DFT results

Within mBEEF, the (110) face of tetragonal LaPd₂GeSb [P4/nmm] (6.7 Å film) is found to have a density of states within about 0.2 eV of the Fermi level of 0.749 states/eV per atom. The (010) surface of MoPAs [Cmc21] (17.2 Å film) was studied in LDA, where its density of states within about 0.2 eV of the Fermi level equals 0.310 states/eV per atom.